Calculated properties

- Se on Si's site near the interface of pseudomorphic Si0.75Ge0.25 on Si(001), 2.0 Å into the Si from interface 1, at a site bonded to 4 Si: HSE06 (remark: one site in one model; this method missed its lab check) vertical charge transition level above the Si0.75Ge0.25 VBM (charge +2 → +1) 0.31 eV, E(q = +1, geometry of q = +2) − E(q = +1, relaxed geometry) 0.03 eV, vertical charge transition level above the Si0.75Ge0.25 VBM (charge +1 → +2) 0.25 eV, E(q = +2, geometry of q = +1) − E(q = +2, relaxed geometry) 0.03 eV, ΔQ (+2/+1) 0.6 amu^½ Å